{"formula": "Ca5Ge3", "sg": "I4/mcm", "xc": "r2SCAN", "sunlight absorbed by an opaque piece [%]": 57, "daylight through a 10 nm film [%]": 22, "width of hyperbolic range [eV]": 0.00, "mean interband ε2 from 800 to 2500 nm": 6.0}
{"formula": "Sc₆MgIn", "sg": "P4/mmm", "xc": "r2SCAN", "resistivity times mean free path along worst axis [×10⁻¹⁶ Ω m²]": 29.1, "spin polarisation of current [%]": 10}